Within HSE06, PbSnTi₆ (F4₁32) (remark: doubtful: it includes the strain energy of another functional's geometry) is found to have a formation enthalpy of -0.20 eV per atom.
Cl₁₂KNaTc₂ (R-3m) was studied in LDA (remark: doubtful: it includes the strain energy of another functional's geometry), where its formation enthalpy equals -1.16 eV per atom.